| Crystal | Symmetry | System | Theory | Defect formation enthalpy ΔHf [eV] |
|---|---|---|---|---|
| Cu4ZnAl3 | Pmma | neutral Zn vacancy, 32-atom cell, from the pure elements | GGA-PBEsol | 0.98 |